Q: What does rev-vdW-DF2 give for an ordered monolayer of the phosphonic acid C10H6F17O3P (R-PO(OH)2 → RPO3H* + H*, R = 1H,1H,2H,2H-perfluorodecyl, H* on a surface anion) on bare tetragonal SrTiO3(001), TiO2-ended (1.65 molecules/nm², 1 per cell) (remark: not checked against measurements)?
A: The reaction energy per molecule relative to the uncoated surface and gas-phase molecules (negative = favorable) is -3.73 eV and the area-normalized reaction energy with respect to the uncoated substrate and the vapor (negative values favorable) is -6.2 eV/nm².

Q: What does r2SCAN+rVV10 on rev-vdW-DF2 geometries give for an ordered monolayer of the amine C12H27N (R-NH2 → RNH2*, R = dodecyl) on bare AlN(10-10) surface (4.32 molecules/nm², 2 per cell) (remark: not checked against measurements; protons moved, so the layer isn't quite the equation's product)?
A: The reaction energy per molecule relative to the uncoated surface and gas-phase molecules (negative = favorable) is -3.46 eV.

Q: What does rev-vdW-DF2 give for an ordered monolayer of the amine C18H39N (R-NH2 → RNH2*, R = octadecyl) on uncoated rutile-phase SnO2(110) (4.66 molecules/nm², 2 per cell) (remark: not checked against measurements; sensitive to the slab's thickness; not every molecule is bonded to the surface)?
A: The reaction energy per molecule relative to the uncoated surface and gas-phase molecules (negative = favorable) is -2.68 eV and the area-normalized reaction energy with respect to the uncoated substrate and the vapor (negative values favorable) is -12.5 eV/nm².

Q: What does rev-vdW-DF2 give for an ordered monolayer of the alcohol C10H5F17O (R-OH → RO* + ½ H2, R = 1H,1H,2H,2H-perfluorodecyl) on clean Ta(110) (3.72 molecules/nm², 2 per cell) (remark: not checked against measurements)?
A: The reaction energy per molecule relative to the uncoated surface and gas-phase molecules (negative = favorable) is -2.80 eV, the area-normalized reaction energy with respect to the uncoated substrate and the vapor (negative values favorable) is -10.4 eV/nm² and the work function of the bare surface is 5.06 eV.